Computed values

Q: What does r2SCAN give for Ru5Ir in R32 (-1% uniaxial strain along [11-20])?
A: The computed E_gap is 0.00 eV.

Task: estimate the PBE result for Hf3ZrO8 in Immm.
Answer: computed E_gap 3.72 eV

Q: What does PBEsol give for LaPtSb in P-6m2?
A: The lowest zone-centre optic mode frequency (negative when imaginary) is -39.84 cm⁻¹.

Task: estimate the PBEsol result for CdP4 in P21/c (+2.25% uniaxial strain along [001]).
Answer: first-shell P bond distance (max.) 2.285 Å and ⟨ε_⊥⟩ -0.646 %

Task: estimate the PBEsol result for TaNbO5 in P1.
Answer: formation energy per atom -2.75 eV atom⁻¹

Q: What does PBEsol give for IrPt2NiSi4 in Pm (+1% biaxial strain in the (010) plane)?
A: The average DOS within approximately ±0.2 eV of the Fermi level is 0.245 states/eV per atom, the ΔE vs. the undeformed cell is 2.180 meV per atom and the avg. in-plane stress (+ = tension) is 2.258 GPa.

In experiments on Rh2NiSn (Fm-3m), the saturation moment per atom is 0.15 μB (L2_1 Heusler, 4.2 K, in 66 kOe field).
Task: estimate the WC result for Rh2NiSn in Fm-3m.
Answer: net magnetization 0.24 Bohr magnetons per atom

Task: estimate the PBE0 result for cubic perovskite KNiF3 in Pm-3m (remark: not the ground state).
Answer: net magnetization 0.40 Bohr magnetons per atom